When an isolated pair of neutral Nb and I atoms (lowest electronic state found, classical scattering by the repulsive part of the potential, by centre-of-mass energy) is calculated with scalar-relativistic PBE0 (remark: not checked against measurements), the momentum-transfer cross section (at 100 eV) is 5.72 Å², the momentum-transfer cross section (at 300 eV) is 3.55 Å², the momentum-transfer cross section (at 1000 eV) is 1.92 Å² and the momentum-transfer cross section (at 3000 eV) is 1.03 Å². When an O atom (neighbours Ga at 1.84 Å (which has 3 O), Ga at 1.84 Å (4 O), Zn at 1.98 Å (4 O); 2.98 Å from the defect) at an O vacancy (charge +1; the missing O was bonded to 1 Ga and 2 Zn; nearest metals Ga at 1.7 Å, Zn at 2.0 Å, Zn at 2.1 Å, Zn at 2.9 Å and Zn at 3.8 Å) in Ga-Zn-O in the amorphous phase (Ga:Zn at. ratio 1:1) is calculated with HSE06 on r2SCAN geometries (remark: not checked against measurements; a learned potential made the glass; this form is never the stable one in HSE06), the isotropic ¹⁷O hyperfine coupling is -52.3 MHz, the principal ¹⁷O hyperfine value (smallest in size) is -41.1 MHz, the principal ¹⁷O hyperfine value (middle in size) is -41.5 MHz and the principal ¹⁷O hyperfine value (largest in size) is -74.2 MHz. When W-O bond breaking by acid hydrolysis (H$_{3}$O⁺, aqueous) in the WO$_{2}$(OH)-OWO$_{2}$OH cluster model of WO$_{3}$ (3 further explicit waters, etchant at 1 mol/L, hydrolysis) is calculated with LC-ωPBE-D3(BJ)/SMD//B3LYP-D4 (remark: this method missed its lab check; probably too high, as the hydronium must stay beside the bond; includes the metal's uptake of water; the metal may hold too few waters; forms with a further bridge, which can be much lower, were left out), the Gibbs energy of the reactant complex relative to the separated reactants (25 °C) is -1.0 kJ/mol, the Gibbs energy of the transition state relative to the separated reactants (W-O breaks, 25 °C) is 48.2 kJ/mol and the Gibbs energy of the product complex relative to the separated reactants (25 °C) is 40.0 kJ/mol. We ran r2SCAN+rVV10 on the 180° domain wall on (31-40) in wurtzite ZnS (an IDB* with a kink every 3½ cells, whose step moves those kinks, at -2% biaxial strain across the polar axis) (remark: not checked against measurements; small changes of the gap are unreliable) and found that its calculated band gap (of a single domain, on the supercell's k-mesh) is 2.77 eV, its calculated band gap (with the walls, on the supercell's k-mesh) is 2.82 eV, its valence band edge relative to a single domain's is 0.00 eV and its conduction band edge relative to a single domain's is 0.05 eV. When a pair made of silicon substituting for hafnium and a hydrogen interstitial defect in baddeleyite-type HfO$_{2}$ (charge +1, C1 symmetry, local vibrational mode: the 6th highest of 6, a bend or wag of H across its bond to O) is calculated with r2SCAN meta-GGA (remark: may lie within the host's longitudinal optical band), the isotope shift of the harmonic wavenumber (¹⁸O in place of ¹⁶O at an O 0.99 Å from the defect's H) is -5.4 cm-1. We ran r2SCAN on HSE06 geometries on a pair made of boron at a substitutional site and a manganese interstitial defect in Si (charge 0, spin 2, about Cs symmetry) and found that its net spin on all the B atoms is 0.06 electrons, its net spin on all the Mn atoms is 3.46 electrons and its net spin on all the Si atoms is 0.48 electrons. We ran HSE06 hybrid DFT on a pair made of germanium substituting for aluminum and an oxygen vacancy in α-Al$_{2}$O$_{3}$ (charge -2, spin 1/2, about C1 symmetry, nucleus: O with 3 Al at 1.76 to 1.83 Å, 2.64 Å from the atom with the most spin) and found that its isotropic ¹⁷O hyperfine coupling a is -55.3 MHz, its axial ¹⁷O hyperfine coupling b (A∥ = a + 2b) is -7.94 MHz, its quadrupole coupling eQVzz/h of ¹⁷O is 2.82 MHz, its field-gradient asymmetry η is 0.68, its net spin on the atom (in its Voronoi cell) is 0.063 electrons and its net s spin on the atom (in its PAW sphere) is 0.006 electrons. We ran B3LYP-D4/C-PCM on the second transition state in the aqueous cleavage of the Si-O bond of SiF2-O in the ring SiF2O(SiH2O)3 (a cluster model of SiO2) by F⁻ (3 further explicit waters, etchant at 1 mol/L, associative path; at this point: Si-O forms) and found that its Si-O distance (bond to the leaving group) is 1.699 Å, its magnitude of the imaginary frequency is 72 cm-1, its Si-O distance (forming bond) is 2.855 Å and its angle between the forming bond and the bond to the leaving group is 76 degrees. We ran DFT-LDA on polar orthorhombic (Pca21) ZrO$_{2}$ with Te on 6.25% of the cation sites (stress-free, one quasi-random Zr30Te2O64 cell, single domain, axis 1 the long one and 3 along the polarization as counted from fluorite) (remark: not checked against measurements) and found that its elastic constant C44 is 86 GPa, its elastic constant C55 is 93 GPa and its elastic constant C66 is 123 GPa. We ran PBE0-D3(BJ) on gaseous YCp2Me and found that its shortest Y-C distance (centre to ligand) is 2.376 Å, its longest Y-C distance (centre to ligand) is 2.631 Å, its intrinsic atomic orbital charge on the central Y is 1.31 e and its Bader charge on the central Y is 1.97 e. We ran HSE06 hybrid DFT on an added N atom (bonded to 3 Si at 1.79 to 1.85 Å; 1.2 Å into the Si from the interface) at a Si dangling bond (backed by three Si, a model of the Pb1 centre) with N in place of the Si (charge 0; 1.2 Å into the Si from the interface) in a stack of SiO$_{2}$/Si(001) (remark: one small model of the interface) and found that its intrinsic-atomic-orbital (IAO) charge of N (ground state) is -1.02 e. We ran r2SCAN meta-GGA on a free-standing (010) slab, 2.34 nm thick, of NiSi (No. 62) (14 atomic layers, 300 K, current along [100]) (remark: not checked against measurements) and found that its ballistic conductance per width is 17.0 G₀/nm, its ballistic conductance per cross-sectional area is 0.564 ×10¹⁵ S/m², its ratio to the bulk's ballistic conductance per area is 0.871 and its ratio to the bulk's conductivity (at the same constant relaxation time) is 0.701. We ran HSE06-D3(BJ)//r2SCAN+rVV10 with a CCSD(T) cluster correction on the etch step (*O)2SiF2 + CF2(g) → (*O)SiF2-CF2-*O (CF2 inserting into the Si-O back bond) on a-SiO$_{2}$ with a surface fluorine concentration of 4.1 at./nm² (at a site with one Si that starts bonded to F at 1.56, F at 1.58, O at 1.60 and O at 1.61 Å, whose 1.61 Å bond breaks, 1.45 nm² cell) (remark: not checked against measurements; one patch of a glass that a learned potential made; one site of one small amorphous model; the surface is metastable, as it has a lower form) and found that its adsorption energy before reaction (negative if bound) is -0.19 eV and its reaction energy (from the separated reactants to the product) is -0.37 eV. We ran PBEsol on rescaled r2SCAN geometries on (0001) cleavage through a layer of substitutional Sc on Ru sites in Ru (No. 194) (3.95 Sc per nm² or 1 per 4 primitive cells of the plane, neutral cell, cut between atomic planes 2.13 Å apart) (remark: not checked against measurements) and found that its change in the rigid work of separation per Sc atom (from the pure crystal's) is -0.89 eV, its peak traction (in rigid separation, estimated at r2SCAN's peak opening) is 37.1 GPa and its relative change in the peak traction (from the pure crystal's, estimated at r2SCAN's peak opening) is -11.8 %. We ran DFT-LDA on Al-substituted rutile TiO$_{2}$ (16-f.u. supercell, 2 Al_Ti, 1 oxygen vacancy) (lowest arrangement found, (101) film clamped to the lattice of RuO2, space group P1, the ideal rutile cell's axes, single domain at 0 K and fixed strain) (remark: the same calculation in r2SCAN+rVV10 missed its lab check; the rutile cell can't hold a distortion that may lower it; for one orientation of the dopants; the cell is polar, so this may be a frozen ferroelectric's response; undoped rutile TiO2 comes out much too soft) and found that its permittivity between fields of ±1 MV/cm (normal to the film) is 162, its polarization induced by 1 MV/cm (normal to the film, in the stiffer sense) is 13.99 μC/cm² and its energy density stored at 1 MV/cm (normal to the film, in the stiffer sense) is 6.02 J/cm³. We ran ωB97M-V/SMD//B3LYP-D4 on the aqueous cleavage of the Si-O bond of SiF3-OSO2OH (a cluster model of SiO2 in sulfuric acid) by H3PO4 (3 further explicit waters, etchant at 1 mol/L, associative path) (remark: this method missed its lab check) and found that its electronic energy of the product complex relative to the separated reactants is -121.0 kJ/mol. When a substitutional hafnium impurity on a host site 0.7 Å below the stepped (321) face of molybdenum is calculated with rev-vdW-DF2 (remark: this method missed its lab check on pure metals), the substitution energy (Hf taken from solid Hf, Mo returned to solid Mo) is -1.01 eV and the segregation energy (from the like site 4.0 Å deep, negative if this site is favored) is -0.55 eV. When a single Al adatom at a close-packed step on Al(100) is calculated with RPBE (remark: the same calculation in r2SCAN+rVV10 missed its lab check on metal adatoms), the adsorption energy at the step's foot, from the free atom (negative if bound) is -2.924 eV. When the gas-phase dissociation Si(CH2tBu)Cl3 → SiCl3 + CH2tBu is calculated with B2GP-PLYP-D3(BJ)//ωB97X-D3(BJ) (remark: not checked against measurements), the bond dissociation energy at 0 K is 3.81 eV. When Be-substituted wurtzite ZnO (25% cation-site substitution) (stress-free, one quasi-random Zn36Be12O48 cell, single domain) is calculated with DFT-LDA (remark: not checked against measurements), the elastic constant C11 is 254 GPa, the elastic constant C12 is 139 GPa, the elastic constant C13 is 122 GPa, the elastic constant C33 is 268 GPa and the elastic constant C44 is 52 GPa. We ran RPBE//rev-vdW-DF2 on Cl–H bond cleavage in adsorbed HCl, leaving Cl* and H*, on CoSi$_{2}$(111) with Si termination and found that its activation barrier from the adsorbed reactant is 0.37 eV and its energy of the transition state relative to the gas-phase reactant is 0.37 eV. When Ge on P's site at the intrinsic stacking fault on (111) in AlP (F-43m) (charge -1) is calculated with r2SCAN (VASP) (remark: not checked against measurements; uncertain by about 0.005 eV from the potential step across the fault), the segregation energy (on the site nearest the fault plane, negative if bound, from the side of the polar fault on which the guest's energy is lower) is 0.008 eV and the segregation energy (on the lowest site near the fault, negative if bound, from the side of the polar fault on which the guest's energy is lower) is -0.009 eV. We ran CCSD(T)//ωB97X-D3(BJ) on the gas-phase ion-pair formation e⁻ + Pd(allyl)H → Pd(allyl)⁺ + H⁻ + e⁻ (remark: not checked against measurements) and found that its thermochemical threshold energy at 0 K is 8.40 eV. When Pca2₁ ZrO$_{2}$ with In on 12.5% and Ta on 12.5% of the cation sites (stress-free, one quasi-random Zr24In4Ta4O64 cell, uniform polarization reversal with oxygen crossing the cation planes, through Pbcm) is calculated with r2SCAN meta-GGA (remark: the same calculation in r2SCAN+rVV10 missed its lab check; real films switch at far lower fields), the intrinsic coercive field from the path's steepest slope (forward) is 16.4 MV/cm and the intrinsic coercive field from the path's steepest slope (backward) is 14.6 MV/cm. When F on O's site in a stack of orthorhombic Hf0.5Zr0.5O2 between W(001) electrodes with 6.0 more O per nm² (1.9 Å from the electrode's outer plane at interface 2, at a site bonded to 1 Hf + 2 W, 7.5×10¹³ per cm²) is calculated with HSE06 hybrid DFT (remark: one site in one model), the number of Bader electrons that the electrode gains from the defect is 0.50 and the Bader charge of the F atom is -0.83 e. We ran GGA-PBEsol on H migration by the interstitial mechanism in alpha-quartz GeO2 (P3121) (path: the lowest for long-range travel, charge +1) (remark: a rival form or path lies close; not checked against measurements) and found that its lowest principal value of the saddle's elastic dipole less the ground state's orientation average (positive if it expands the crystal) is -2.8 eV, its middle principal value of the saddle's elastic dipole less the ground state's orientation average (positive if it expands the crystal) is -0.2 eV and its highest principal value of the saddle's elastic dipole less the ground state's orientation average (positive if it expands the crystal) is 1.5 eV. We ran transition-state theory on ωB97M(2)//PBE0-D3(BJ) on the gas-phase reaction ZnH(NEtMe) → ZnH(NHMe) + C2H4 (remark: not checked against measurements) and found that its log10 of the high-pressure rate constant in s⁻¹ (200 °C) is -17.0, its log10 of the high-pressure rate constant in s⁻¹ (300 °C) is -11.7 and its log10 of the high-pressure rate constant in s⁻¹ (400 °C) is -7.9. When CH3CCC(CH3)O adsorbed on Al/Ni-terminated NiAl(110) is calculated with r2SCAN+rVV10//rev-vdW-DF2 (remark: the same calculation in rev-vdW-DF2 missed its lab check on binding energies), the harmonic free energy of adsorption at 10 Pa (200 °C) is -1.46 eV, the harmonic free energy of adsorption at 10 Pa (300 °C) is -1.14 eV and the harmonic free energy of adsorption at 10 Pa (400 °C) is -0.83 eV. We ran HSE06 hybrid DFT on a pair made of antisite arsenic on the gallium sublattice and a gallium vacancy in GaAs (in its lowest form at each charge) (remark: a charge isn't stable at this strain) and found that its transition level above the valence band top at a hydrostatic volume change of +1.5% (-1/-2) is 1.193 eV and its transition level above the valence band top at +2% biaxial strain in the (001) plane in the most favourable orientation (-1/-2) is 1.038 eV. We ran HSE06 on r2SCAN+rVV10 geometries on anatase TiO2 with 4 Y for Ti and 2 O vacancies in 8 formula units (lowest arrangement found, stress-free, space group C2/c) (remark: not checked against measurements; the anatase cell is probably only metastable; the anatase cell is partly reconstructed) and found that its calculated band gap is 5.74 eV. When the reaction Ir(C2H4)(acac)* → Ir(acac)* + C2H4* on Ir(111) (acac: acetylacetonate) is calculated with rev-vdW-DF2 (remark: this method puts whole depositions too far uphill), the reaction energy (each species adsorbed separately) is 0.15 eV. We ran ωB97M-V//r2SCAN+rVV10 on a neutral Ge atom on Si's site in clean antimony-terminated silicon (001) surface, 2×1 (2.36 nm² cell) (remark: r2SCAN+rVV10 missed its lab check) and found that its segregation energy from the ninth atomic layer to the second atomic layer (negative if favourable) is -0.02 eV, its segregation energy from the ninth atomic layer to the third atomic layer (between the dimer rows) (negative if favourable) is -0.03 eV, its segregation energy from the ninth atomic layer to the fourth atomic layer (between the dimer rows) (negative if favourable) is -0.04 eV, its segregation energy from the ninth atomic layer to the fourth atomic layer (under a dimer row) (negative if favourable) is 0.03 eV and its segregation energy from the ninth atomic layer to the sixth atomic layer (negative if favourable) is 0.00 eV.